{"compound": "stenonite (Sr₂Al(CO₃)F₅)", "method": "r²SCAN", "number of electrons in occupied 2p states per F atom": 5.7, "VBM-referenced center of mass of the occupied F 2p partial DOS [eV]": -3.54}
{"compound": "LaScSe2", "space_group": "R-3m", "method": "r²SCAN", "real relative permittivity (n² − k²) at 633 nm": -2.1, "ε″(633 nm)": 2.8}